Calculated properties

1. (101) face of alpha-cristobalite SiO2 carrying 4.9 hydroxyls per square nanometre as single silanols, V atom (in ClH2NOV; bonded to O, N and Cl, and to O of the surface) of the adsorbed product of the step O-VOCl2* + NH3 → O-VOCl(NH2)* + HCl (earlier: VOCl3 binds at O-H and loses Cl as HCl), adsorbed at a surface density of 0.61 × 10¹⁴ per cm²: HSE06 ΔSCF on r²SCAN+rVV10 geometries (remark: not checked against measurements; the product may have lower forms; less sure, as electrons probably drifted into a level that the hole pulls down; less sure for a transition metal in a compound) V 2p3/2 core-electron binding energy shift (ΔCEBE) from V attached to O and 3 Cl in gaseous VOCl3 -1.12 eV